Calculated properties

With r2SCAN+rVV10, we obtain for the (10-10) facet of Ca2MgRh3 (space group No. 194) (film 14.2 angstroms in thickness) an average DOS within approximately ±0.2 eV of the Fermi level of 0.769 states/eV per atom.

With r2SCAN, we obtain for the (100) surface of NaAlSi (space group P4/nmm) (6.2 Å film) a mean nearest-neighbour distance of 2.701 Å, a slab thickness between the outermost nuclei of 4.429 Å and a min. internuclear distance of 2.430 Å.

Calculations on Ni2CuAgIn2 (space group Amm2) with MACE-MPA-0 (machine-learned potential) yield a cell volume per atom of 18.0 Å³ per atom.

Calculations on the (11-20) facet of SrMgGa4 (space group No. 187) (film 6.6 angstroms in thickness) with HSE06 (remark: doubtful: it includes the strain energy of another functional's geometry) yield a γ_surf of 0.70 J/m².

With HSE06, we obtain for the (110) facet of CdZnS2 (space group No. 26) (film 10.2 angstroms in thickness) a mean nearest-neighbour distance of 2.346 Å, a slab thickness between the outermost nuclei of 8.364 Å and a min. internuclear distance of 2.221 Å.

Calculations on a (11-20) surface slab of Ba5Sr2 (roughly 10 Å in thickness, a {110} face of the cubic parent, outermost barium substituted with calcium) with HSE06 yield a calculated electronic band gap of 0.00 eV.

Calculations on the Eu(Ba) defect in Ba2MgAu6Al (space group No. 166) (1 out of 6) with r2SCAN (remark: doubtful: it includes the strain energy of another functional's geometry) yield a substitutional energy of 0.46 eV.

Calculations on the Sb(Te)^{0} defect (next to 3 Sb and 3 Sn) in SnSbTe3 (space group No. 2) (periodic cell with 30 atoms) with HSE06 yield an average DOS within approximately ±0.4 eV of the Fermi level of 0.377 states/eV per atom.

With HSE06, we obtain for the (100) facet of Ca3Al2Si2 (space group No. 71) (film 10.2 angstroms in thickness) an average DOS within approximately ±0.2 eV of the Fermi level of 0.573 states/eV per atom.

Calculations on the (110) surface of Mg2TiAu3 (space group P4/mmm) (8.9 Å film) with mBEEF (remark: doubtful: it includes the strain energy of another functional's geometry) yield a γ_surf of 1.07 J/m².

Calculations on HfNAt (space group No. 59) with r2SCAN+D3(BJ) yield a direction-averaged hole mass mh (harmonic mean) of 0.294 m_e.

With PBEsol, we obtain for a neutral Pt-on-Ge antisite (site 2 of 3) in Sr2Pt3InGe4 (space group P-4m2) (30-atom cell) an average DOS within approximately ±0.4 eV of the Fermi level of 0.424 states/eV per atom.

With r2SCAN, we obtain for the (110) facet of Mg2SSe (space group No. 122) (film 12.3 angstroms in thickness) an electron affinity of 2.92 eV.

With HSE06, we obtain for the Al(Zn) defect in MgCdZn2O4 (space group No. 25) (1 out of 8) a calculated max. energy gap near EF of 2.160 eV and a calculated HOMO-LUMO gap of 0.000 eV.

Calculations on the Au(La)^{0} defect in La2Au3Zn6 (space group No. 157) (33-atom simulation cell, with respect to the elemental phases) with HSE06 (remark: doubtful: it includes the strain energy of another functional's geometry) yield an energy of formation of 2.25 eV.

With PBEsol, we obtain for the Mg(Ag) defect in Y2Pd5Ag (space group No. 139) (1 out of 4) (remark: doubtful) an average DOS within approximately ±0.4 eV of the Fermi level of 0.153 states/eV per atom.

Calculations on the (110) facet of half-Heusler MgCuSb (film 6.5 angstroms in thickness) with PBEsol yield an average DOS within approximately ±0.2 eV of the Fermi level of 0.326 states/eV per atom.

Calculations on the Ca(Mg) defect in BaMgPdZn (space group No. 160) (1 out of 8) with MS1 yield an average DOS within approximately ±0.4 eV of the Fermi level of 0.544 states/eV per atom.

With r2SCAN, we obtain for the (010) facet of CoCuInBi (space group No. 26) (film 5.5 angstroms in thickness) (remark: doubtful) a spin polarisation near the Fermi level of -27.93 %.

Calculations on the (10-10) facet of KRhSe2 (space group No. 164) (film 16.5 angstroms in thickness) with HSE06 yield an electron affinity of 2.36 eV.

With r2SCAN+D3(BJ)-ATM, we obtain for the Sb(P) defect (next to 4 In) in InGaPAs (space group No. 115) (1 out of 8) a substitutional energy of 0.79 eV.

With MS0, we obtain for the (100) surface of RbAuSeS2 (space group C2/c) (12.1 Å film) an IP of 5.12 eV.

Calculations on Zr5Pt3 (space group P63/mcm) with r2SCAN yield an average DOS within approximately ±0.4 eV of the Fermi level of 0.941 states/eV per atom.

With PBEsol+DMFT, we obtain for Co2Pt2Ni3 (space group P-1) a calculated electronic band gap of 0.00 eV.

With LDA, we obtain for the In(Ga)^{0} defect (site 2 of 2) in InGa4AlSb6 (space group No. 3) (24-atom simulation cell, with respect to the elemental phases) (remark: doubtful: it includes the strain energy of another functional's geometry) an energy of formation of 0.03 eV.

With mBEEF, we obtain for Cl substituting for S (next to 3 Sn) in HfSnS2Se2 (space group C2/m) (1 in 8) (remark: doubtful: it includes the strain energy of another functional's geometry) a substitutional energy of -0.32 eV.

Calculations on the (11-20) facet of SnGe3 (space group No. 148) (film 10.3 angstroms in thickness) with MS-B86bl yield a vacuum work function of 4.47 eV.

With r2SCAN, we obtain for the (110) facet of Ba3Au (space group No. 63) (film 4.2 angstroms in thickness) a calculated electronic band gap of 0.00 eV.

With rev-vdW-DF2, we obtain for IrSn4 (space group No. 125) a reflectance at 589 nm of 61.76 %, a refractive index at 589 nm of 3.484, an extinction coefficient κ (λ = 589 nm) of 4.041, a refractive index at 193 nm of 0.790 and an extinction coefficient κ (λ = 193 nm) of 2.375.

Calculations on tungsten dinitride (space group No. 181) with HSE06 (remark: doubtful: it includes the strain energy of another functional's geometry) yield a ΔHf of -0.13 eV/atom.

Calculations on the (10-10) facet of Nb2W3Mo4 (space group No. 164) (film 7.7 angstroms in thickness) with rev-vdW-DF2 yield a vacuum work function of 4.31 eV.

Calculations on the (010) facet of TlTaSe3 (space group No. 62) (film 3.6 angstroms in thickness) with r2SCAN yield a calculated electronic band gap of 1.20 eV.